{"formula": "AlB3N4", "sg": "Pmm2", "case": "at 1 GPa", "xc": "HSE06+D3(BJ)", "computed minimum direct energy gap [eV]": 4.071}
{"formula": "InS (indium monosulfide)", "sg": "No. 194", "case": "started as wurtzite", "xc": "rev-vdW-DF2", "N(EF) [states/eV per atom]": 0.549, "average electron speed at the Fermi level [10⁵ m/s]": 5.391}
{"formula": "NiPdRh4S8", "sg": "No. 216", "case": "at 6 GPa", "xc": "GGA-PBE", "V/N [Å3/atom]": 16.3}
{"formula": "CaCNSb", "sg": "No. 160", "case": "at 1 GPa", "xc": "MACE-MPA-0 (machine-learned potential)", "V/N [Å3/atom]": 21.3}